Simulation summary

Rh4Ru (C2/m, monoclinic), neutral antisite ruthenium on the rhodium sublattice (RuRh), in the rhodium-rich limit, using a cell of 30 atoms; r2SCAN+rVV10; defect formation energy: 0.0 eV
SrIrZn2 (P63/mmc); hybrid DFT (HSE06) (remark: doubtful: it includes the strain energy of another functional's geometry); formation energy per atom: -0.3 eV per atom
Rh4Mn4ZrHf3Ge4 (P-43m, cubic); DFT-PBEsol; calculated E_gap: 0.2 eV
Al8P3As4Sb (Pm); DFT-PBEsol; calculated largest eigenvalue gap in the neighborhood of the Fermi level: 0.864 eV; calculated electronic gap between occupied and empty levels: 0.864 eV